Computed values

According to DFT-r2SCAN, orthorhombic Fe4Ni [No. 69] (remark: metallic, and in good metals electrons carry most of the heat) has a B/G ratio of 3.31, a longitudinal wave speed c_L of 5.59 km s⁻¹, a shear-wave speed c_s of 2.59 km s⁻¹, an average sound velocity of 2.92 km s⁻¹, a T_D of 385 K and a minimum phonon thermal conductivity of 1.2 W m⁻¹ K⁻¹. According to DFT-r2SCAN, orthorhombic RuSi2 [No. 64] has a B/G ratio of 1.64, a longitudinal wave speed c_L of 7.64 km s⁻¹, a shear-wave speed c_s of 4.43 km s⁻¹, an average sound velocity of 4.92 km s⁻¹, a T_D of 609 K and a minimum phonon thermal conductivity of 1.6 W m⁻¹ K⁻¹.